- Zn3MnSe4 (P-43m, No. 215): r2SCAN meta-GGA G-modulus 25 GPa, tensile modulus 66 GPa
- LaLuO3 (Pnma), (210) surface: r2SCAN meta-GGA surface energy γ 1.39 J m-2
- ZnGa2GeN4 (I-42m, No. 121): r2SCAN+rVV10 E_form -0.55 eV atom⁻¹
- Al2(CN2)3 (R-3c, No. 167): Boltzmann equation in the hybrid HSE06 proportion of lattice thermal conductivity due to interband phonon tunnelling at room temperature (Boltzmann transport, HSE06) 5.12 %, lattice thermal conductivity anisotropy ratio κ_max/κ_min at room temperature (BTE, HSE06) 1.51, smallest eigenvalue of κ_lat (HSE06, phonon BTE, T = 300 K) 11.45 W/mK, phonon ⟨Γ/ω⟩ at room temperature (HSE06, BTE) 1.21 %, direction-averaged lattice thermal conductivity κ_lat at room temperature from the HSE06 phonon BTE 13.39 W/mK, orientation-averaged phonon thermal conductivity at room temperature for a crystallite size of 20 nm, calculated with the HSE06 hybrid functional 6.16 W/mK
- Sr6YAl(BO3)6 (R-3, No. 148): r2SCANh electronic dielectric constant 2.94, wavenumber of the lowest optical phonon at the Γ point 97 cm^-1, highest optical phonon frequency for q → 0 including the nonanalytic term 1374 cm^-1
- Ba2Rh2Sn (Immm): r2SCAN meta-GGA cell volume per atom 27.0 A^3/atom
- Fe2GeSi (P4/mmm), (110) surface, no spin: r2SCAN+rVV10 surface energy γ 1.71 J m-2
- Al2Se (P-3m1, No. 164): r2SCAN+rVV10 bulk modulus B_0 64 GPa
- ErCu6O8Cl (Fm-3m, No. 225): r2SCAN+U cell volume per atom 12.1 A^3/atom
- MgTi2O4 (R3m, No. 160): r2SCAN+DMFT at 600 K with no U on the anions, paramagnetic, from the conductivity under 0.5 eV plasma energy from the DMFT conductivity integrated up to 0.5 eV 2.53 eV
- Tm6Pd2Al (Immm, No. 71): r2SCAN, for the best-conducting or the mean polarisation (remark: above a zero of ε1 at 3.60 eV that is too damped to count) ħω_p of the lowest plasmon (most conductive polarisation or polarisation average) 13.09 eV
- Cr3Pt5 (Cmmm, No. 65): r2SCAN meta-GGA E_form -0.40 eV atom⁻¹